Simulation summary

Cd6S5Te [R3], at 6 GPa
functional: GLLB-SC
calculated minimum direct energy gap: 2.223 eV

CaBiSe2Br [C2/m], +1.5% biaxial strain in the (001) plane, other dimensions held
functional: HSE06 hybrid DFT
calculated minimum direct energy gap: 2.439 eV

AuSb3O6 [P2/m, No. 10]
functional: TM
calculated minimum direct energy gap: 0.684 eV

NaAgBaSe2 [Cmme, No. 67], at the lattice parameters of BaAgCuSe2
functional: HSE06 hybrid DFT
calculated minimum direct energy gap: 1.965 eV
hole conductivity effective mass (directional harmonic mean): 0.515 m_0
G_Hill: 20.84 GPa
VRH Young's modulus: 55.40 GPa
Poisson's ratio (Voigt–Reuss–Hill average): 0.329
longitudinal sound speed in the polycrystalline material: 3.779 km s⁻¹

AuS2Cl [C2221], +1% uniaxial strain along [100]
functional: rev-vdW-DF2
calculated minimum direct energy gap: 1.042 eV

AlYO2S [P4mm, No. 99], (001) in-plane biaxial strain of -3.6%
functional: LAK
calculated minimum direct energy gap: 4.136 eV

C12H16Cl4N2O6Pt [P-1], at 4 GPa
functional: r2SCAN+D3(BJ)
calculated minimum direct energy gap: 1.703 eV

AuNa3S2 [R32, No. 155], at the lattice parameters of Ag3AuS2
functional: DFT (PBEsol)
calculated minimum direct energy gap: 2.916 eV

Nb2Co2GaBi [I-42d]
functional: HSE06 hybrid DFT
calculated minimum direct energy gap: 1.328 eV

M-type TaLuO4
functional: B1WC
calculated minimum direct energy gap: 5.649 eV

CdSiP2 [P-4m2, No. 115]
functional: HSE06 hybrid DFT
calculated minimum direct energy gap: 1.314 eV
median of the energy distribution of optical transitions: 5.126 eV
measured: CdSiP2 (chalcopyrite, I-42d): smallest direct gap = 2.65 eV (293 K, thermoreflectance)

CoAsO4 [C2/m, No. 12]
functional: GW (G0W0 from HSE06)
calculated minimum direct energy gap: 4.727 eV

ordered Sn0.2Ge0.8Se0.6Te0.4 [I4mm, No. 107]
functional: DFT-LDA
calculated minimum direct energy gap: 0.486 eV

Ca3In3Si2TaO14 [P321, No. 150], at the lattice parameters of Ca3Ga3Si2TaO14
functional: HSE06 hybrid DFT
calculated minimum direct energy gap: 5.090 eV

MgSe2 [Pa-3, No. 205], at the lattice parameters of MgTe2
functional: HSE06@PBE
calculated minimum direct energy gap: 2.396 eV

Ag2ClI [P3m1], +1.5% uniaxial strain along [11-20]
functional: DFT (PBEsol)
calculated minimum direct energy gap: 0.800 eV